Computed values

Task: estimate the HSE06 ΔSCF on r2SCAN geometries result for a Ga atom (with a share of the trapped electrons; neighbours O at 1.92, 1.95 and 1.96 Å; H at 2.03 Å; nearest metal Ga at 2.38 Å; 1.36 Å from the defect) at an O vacancy holding one H (charge -1; as H on metal; the missing O was bonded to 3 Ga; nearest metals Ga at 1.4 Å, Ga at 1.9 Å, Ga at 2.0 Å, Ga at 3.2 Å and Ga at 3.5 Å) in amorphous In-Ga-O with In:Ga = 1:5 (remark: not checked against measurements; a learned potential made the glass; metals trap two of the electrons, and in HSE06 such forms are almost never as stable as charge +1; without the cell's charged background, about 0.2 eV higher per unit of positive charge).
Answer: core-level Ga 2p binding-energy shift (relative to its element's mean in the defect-free film) -0.30 eV

Task: estimate the LAK ΔSCF on r2SCAN geometries result for a Ga atom (with a share of the trapped electrons; neighbours O at 1.90, 1.90 and 1.94 Å; H at 2.13 Å; nearest metal Ga at 2.41 Å; 1.68 Å from the defect) at an O vacancy holding one H (charge -1; as H on metal; the missing O was bonded to 3 Ga; nearest metals Ga at 1.7 Å, Ga at 1.7 Å, Ga at 2.0 Å, Ga at 3.3 Å and Ga at 3.3 Å) in Ga2O3 with an amorphous structure (remark: not checked against measurements; a learned potential made the glass; metals trap two of the electrons; without the cell's charged background, about 0.2 eV higher per unit of positive charge).
Answer: core-level Ga 2p binding-energy shift (relative to its element's mean in the defect-free film) -1.01 eV